First-principles data

[r²SCAN] orthorhombic SrIrIn6 (Pmma, No. 51), (011) surface plane, terminated by Sr (out of SrIn2), with In, In, 2 In (out of SrIn2) and Ir beneath: tensile surface stress averaged over directions = 0.9 N/m
[r2SCAN with HSE06 band edges] monoclinic Cu2SiS3 (Cc, No. 9), F_S defect, Wyckoff position 4a (0.38, 0.24, 0.62): transition level above valence band (+1/-1) = 1.30 eV, transition level below conduction band (+1/-1) = 1.15 eV
[r2SCAN with HSE06 band edges] cubic Zn8Se7S (F-43m, No. 216), Al_Zn defect, 16e site at (0.13, 0.13, 0.13), most favorable growth conditions for the defect: formation energy with Fermi level in mid gap = -0.14 eV
[r²SCAN] hexagonal Ba3(BO3)P (P6_3/mmc, No. 194): formation energy = -2.50 eV/atom
[r2SCAN with HSE06 band edges] alpha-zinc metaphosphate, In_Zn defect (remark: further charges may be stable): zero phonon line (hole capture at charge -1) = 5.76 eV, relaxation energy (hole capture at charge -1) = 1.49 eV, mean phonon energy (hole capture at charge -1) = 63 meV, lower bound on the Huang Rhys factor (hole capture at charge -1) = 23.9, classical barrier to nonradiative capture (hole capture at charge -1) = 3.04 eV, emission peak if radiative (hole capture at charge -1) = 4.26 eV
[r2SCAN with HSE06 band edges] Gd2S3-type yttrium oxide, O_i defect, in the growth regime where the defect forms most readily (remark: further charges may be stable): formation energy with Fermi level in mid gap = 1.65 eV
[r²SCAN] hexagonal La3WO6(BO3) (P6_3, No. 173), (10-10) surface plane, terminated by 2 O, with O beneath: filled surface states above valence top = 0.52 eV, tensile surface stress averaged over directions = 0.2 N/m
[HSE06] CdZnGe2P4 (I-4), O on P's site (remark: further charges may be stable): transition level above valence band (+1/-1) = 1.02 eV, transition level below conduction band (+1/-1) = 0.83 eV